Li2AgPdF6 (P1) by DFT (r2SCAN) -> distance to the next valence band of its spin 0.16 eV